| crystal | symmetry | system | functional | result |
|---|---|---|---|---|
| In2SeS | R3m, No. 160 | isolated sheet, 1L nanosheet | PBE0@PBE | theoretical lowest direct bandgap 3.291 eV |
| (10-10)-oriented SiC surface | P63/mmc, No. 194 | 4.9 Å thick | DFT-PBEsol | average DOS within approximately ±0.2 eV of the Fermi level 0.164 states/eV per atom |